We ran DFT (PBEsol) on YThFe4Ge4 (space group P4/mmm, tetragonal) and found that its bulk modulus is 149 GPa. When B2 NiGa (space group Pm-3m, cubic) is calculated with DFT (r2SCAN), the bulk modulus is 178 GPa. We ran DFT (r2SCAN) on NbMo2CoB3 (space group Cmcm, orthorhombic) and found that its bulk modulus is 302 GPa. When GdOsGa3 (space group Pm-3m) is calculated with DFT (r2SCAN), the bulk modulus is 129 GPa. We ran DFT (r2SCAN) on YbOs2 (space group P63/mmc) (no spin) and found that its bulk modulus is 221 GPa. We ran DFT (r2SCAN) on YRhSi (space group P-62m) and found that its bulk modulus is 136 GPa. When NaTlS (space group R-3m) is calculated with r2SCAN+rVV10, the bulk modulus is 27 GPa. We ran DFT (r2SCAN) on Li2AgIn (space group F-43m) and found that its bulk modulus is 49 GPa. When Eu3B2N4 (space group Immm, orthorhombic) is calculated with DFT (r2SCAN), the bulk modulus is 70 GPa. We ran DFT (r2SCAN) on palladium tetrafluoride (space group R-3, rhombohedral) and found that its bulk modulus is 44 GPa. When CaThAl4 (space group P6/mmm, hexagonal) is calculated with DFT (r2SCAN), the bulk modulus is 61 GPa. When Th3Si2 (space group P4/mbm, tetragonal) is calculated with DFT (r2SCAN), the bulk modulus is 92 GPa.